{"compound": "SrLaNiRuO6", "space_group": "Cm", "method": "HSE06 hybrid DFT", "theoretical Eg (direct) [eV]": 2.64}